Calculated properties

W2Ba3O9 [R-3c], Re dopant on a W site (Re_W), 1 out of 4 by AK13 -> total spin moment per cell 1 μ_B, maximum atom-resolved spin moment 0.769 μ_B
ordered ZnS0.6Te0.4 [R3m], P dopant on a S site (P_S) (site 3 of 3), 1 out of 12 by LDA (remark: doubtful) -> total spin moment per cell 0.000 μ_B, maximum atom-resolved spin moment 0.000 μ_B